AM05 gives Si5C4Ge (No. 119) a density of states within about 0.2 eV of the Fermi level of 0.124 states/eV per atom. r2SCAN gives MgLaPt2Al2 (P-3m1) a formation energy of -1.0 eV per atom.